First-principles data

Q: What does r2SCAN on HSE06 geometries give for vanadium in an interstitial position in Si (charge 0, spin 5/2, about Td symmetry, nucleus: Si with 4 Si at 2.31 to 2.41 Å and 1 V at 2.49 Å, 2.49 Å from the atom with the most spin, mean of 4 alike) (remark: the ground state is unsure)?
A: The N↑ − N↓ in the atom's Voronoi cell is 0.165 electrons.

Q: What does r2SCAN on HSE06 geometries give for the Mg–vacancy complex (Mg_Si–V_Si) in 4H-SiC in P63mc (4H polytype, charge +1, spin 3/2, on the quasi-cubic site of Si and the quasi-cubic site of Si, about C1 symmetry, nucleus: C with 3 Si at 1.85 to 1.87 Å and 1 Mg at 2.20 Å, 3.06 Å from the atom with the most spin) (remark: a state with opposed spins is lower; the ground state is unsure)?
A: The N↑ − N↓ in the atom's Voronoi cell is 0.506 electrons.